When paraelectric hexagonal yttrium manganite(10-11) surface (outermost layer a half layer of Y, subsurface 2 O) is calculated with r2SCAN+U, the calculated band gap at the surface is 1.13 eV. When 4H-zinc sulfide(10-10) surface in P6_3mc (outermost layer ZnS, subsurface Zn2S2) is calculated with r2SCAN meta-GGA, the calculated band gap at the surface is 2.39 eV. We ran r2SCAN meta-GGA on the (100) surface of GdTa3O9 in C2/m (ending in 2 Ta over O) and found that its calculated band gap at the surface is 3.00 eV. We ran r2SCAN+rVV10 on cubic In7AlP8(100) surface in F-43m (outermost layer a half layer of In, subsurface 4 P) and found that its calculated band gap at the surface is 1.35 eV.